We ran HSE on the titanium-aluminum pair (Ti_{Hf}–Al_{Zr}) in ordered Hf0.5Zr0.5O2 (space group Pc, no. 7) (polar orthorhombic phase, Hf and Zr in alternate (001) planes, charge 0, spin 1/2, about C1 symmetry, nucleus: Zr with 7 O at 2.03 to 2.46 Å, 2.46 Å from the atom with the most spin) (remark: a lower, rearranged state exists; the isotropic part is numerically unsure by about 3 MHz; the isotropic part lacks core polarization) and found that its ⁹¹Zr isotropic hyperfine coupling constant is 5.35 MHz.